Cd2SbCl7 (space group R-3m) was studied in HSE06 hybrid DFT, where its calculated minimum direct energy gap equals 3.34 eV.

CsTaO3 (space group R-3) was studied in rev-vdW-DF2, where its magnetization M equals 0.0 μB per atom.